Calculated properties

* InGaZnO4 in P2/m, N on O's site next to interstitial H, with its cations ordered, on the O site with 2 Ga + 2 Zn neighbours at a mean 2.03 Å, net spin 1 μB at charge +1 and 0 μB at charge 0, in a metastable form at charge 0: r²SCAN (remark: one charge is never the lowest (negative U); the pair isn't bound at some charges; such energies were too low in their lab check) vertical emission energy if radiative (electron capture at charge +1) 0.16 eV, vertical photoionization energy (hole release from charge +1) 1.63 eV
* substitutionally doped 2H-WSe2 (P63/mmc, Br on Se, site fraction 6.25%, N_Br = 2.0×10²¹ cm⁻³), ordered uncharged dopants in a bulk layered crystal, r2SCAN+rVV10-optimized lattice of the undoped material, spin-orbit effects ignored: HSE06 on r2SCAN+rVV10 geometries (remark: not checked against measurements; the band is ill-defined at some k-points; the mass is rough, as the band is strongly mixed) band velocity relative to the undoped band's (corrected for the array's band folding, at the Fermi surface) 0.85
* *CH3CH2I → *CH3CHI + *H on Ru(0001) predosed with oxygen to 9.8 atoms nm⁻², slab cell with a surface area of 1.02 nm²: harmonic transition-state theory on RPBE//rev-vdW-DF2 (remark: the layer rearranges into a higher form than its reference, and a lower one may exist; any barrier to entering the layer is left out) log10 of the reaction probability per collision from the gas (300 °C, if the layer doesn't block it) -18.4
* h-BN in P63/mmc, C on N's site next to a vacancy of B, at the measured lattice, charge -1, spin 1/2, about C1 symmetry, nucleus: N with 2 B at 1.47 to 1.59 Å and 1 C at 1.59 Å, 1.59 Å from the atom with the most spin: DD-PBE0 on HSE06 geometries (remark: a lower, rearranged state exists) isotropic ¹⁴N hyperfine coupling a -2.46 MHz, axial ¹⁴N hyperfine coupling b (A∥ = a + 2b) 3.44 MHz, quadrupole coupling eQVzz/h of ¹⁴N 3.50 MHz, net spin on the atom (in its Voronoi cell) 0.048 electrons
* amorphous In-Zn-O with In:Zn = 2:1, In atom (neighbours O at 2.13, 2.16, 2.18, 2.21 and 2.61 Å; H at 1.81 Å; nearest metal In at 3.24 Å; 1.81 Å from the defect) at interstitial H (charge -1; as H on metal; nearest metals In at 1.8 Å, In at 1.9 Å, In at 3.0 Å, In at 3.4 Å and Zn at 3.7 Å): r²SCAN (remark: such values missed their lab check, which had only other elements; a learned potential made the glass; usually not the lowest form at this charge; includes a lasting rearrangement of the glass) quadrupole coupling C_Q of ¹¹⁵In 210 MHz, field-gradient asymmetry η 0.85
* clean GaAs(110), reaction PH2C(CH3)3(g) → PHC(CH3)3* + H* (dissociative adsorption; PHC(CH3)3 goes to the Ga atom and H to the As atom) at two bonded surface atoms (bare Ga and bare As), 1.35 nm² cell: r2SCAN+rVV10 length of the new P-Ga bond in the product 2.35 Å, length of the new H-As bond in the product 1.51 Å
* non-crystalline In–Ga–Zn oxide with [In]:[Ga]:[Zn] = 5:1:6, Ga atom (bonded to 4 O; 2.89 Å from the defect) at interstitial H (charge +1; as a hydroxyl; nearest metals In at 2.6 Å, Zn at 2.7 Å, In at 2.8 Å, In at 2.8 Å and Ga at 2.9 Å): HSE06 on r2SCAN geometries (remark: such values missed their lab check; a learned potential made the glass; the sign means little, as η is near 1) quadrupole coupling C_Q of ⁷¹Ga 11.7 MHz
* zincblende InP, Na-for-In substitution, N↑ − N↓ equivalent to 0 μB at q = 0 and 1 μB at q = -1: HSE06 (remark: the spin is unsure; from an extrapolated curve; such values missed their lab check) relaxation energy (charge 0, from the geometry of charge -1) 0.74 eV, relaxation energy (charge -1, from the geometry of charge 0) 1.66 eV
* Cu in No. 225, Ni_Cu–F_Cu defect pair, supercell of 108 sites, pair 3.99 Å apart on sites 3.57 Å apart, no host atom adjacent to both: PBEsol on rescaled r2SCAN geometries (remark: the same calculation in r2SCAN missed its lab check on indium's pairs in Cu and Ag) binding energy (positive if they attract) -0.006 eV
* O interstitial close to the Si(001)/HfSiO4 interface, 0.5 Å into the Si from interface 2 (lower Si(001) face against HfSiO4), q=+2 bonding 3 Si, q=-2 bonding 2 Si: HISS (remark: one site in one model; not converged with the cell's size; its depth differs with its charge; the same calculation in HSE06 missed its lab check) effective correlation energy U (charge +1) -2.82 eV
* non-crystalline In–Ga–Zn oxide with [In]:[Ga]:[Zn] = 1:4:1, Zn atom (bonded to 4 O; 3.67 Å from the defect) at an O vacancy (charge +2; the missing O was bonded to 2 In and 1 Ga; nearest metals In at 2.3 Å, Ga at 2.7 Å, In at 2.8 Å, Ga at 3.1 Å and Ga at 3.3 Å): r²SCAN (remark: such values missed their lab check; a learned potential made the glass) quadrupole coupling C_Q of ⁶⁷Zn 27.6 MHz, field-gradient asymmetry η 0.82
* CH2C(CH)CH* dissociation into CH2CCH* and CH* on the Al/Ru-terminated RuAl(110) surface: r2SCAN+rVV10//rev-vdW-DF2 (remark: the same calculation in rev-vdW-DF2 missed its lab check; the slab's lower magnetic state isn't used) activation barrier from the adsorbed reactant 0.24 eV